Simulation summary

formula; space group; system; method; result
monoclinic GeSiZr3; C2/m, monoclinic; neutral Vac_Zr center (next to 4 Ge and 2 Si), 30-atom host supercell; SOGGA11; density of states N(E) averaged over approximately E_F ± 0.4 eV 0.727 states/eV per atom
tetragonal Ge8Si7Sn; P-42m, tetragonal; neutral Vac_Si center (site 3 of 4), 32-atom host supercell; r²SCAN; "average outward displacement of the defect's nearest neighbors -0.260 Å; maximum atomic displacement in the host lattice 0.300 Å"
tetragonal AgCuSnTe4Zn; I-4, tetragonal; -; SOGGA11; "calculated largest gap near E_F 0.326 eV; calculated occupied-unoccupied gap 0.120 eV"
Ti2TeSe6; C2/m; sheet, 1 layer; DFT-LDA; EA 5.45 eV